DFT results

Li6Mg3CrSi2O12 (P1)
functional: r2SCAN+U, with HSE06's ε∞
largest g<sub>33</sub> over all crystal orientations: 171.4 mV m/N
highest piezoelectric coupling k² for thickness-longitudinal vibration: 14.1 %
k²_max (thickness-shear mode): 17.2 %
(e<sub>31</sub>,f²/ε)_max: 13.2 GPa